Simulation summary

Al6N3As2P [P31m]
functional: PET-OMAD-S (machine-learned potential)
volume per atom: 16 Å³ per atom

trigonal KNaPb7 [P3m1]
functional: r²SCAN
volume per atom: 34 Å³ per atom